Simulation summary

Crystal & Symmetry & System & Method & Density of states within about 0.2 eV of the Fermi level [states/eV per atom] \\
\hline
tetragonal Y3AgO & P4/mbm & fixed Y3CuO cell & HSE & 0.522 \\
orthorhombic GeSeTe & Immm & under an applied pressure of 4.5 GPa & r2SCAN+D3(BJ)-ATM & 0.208 \\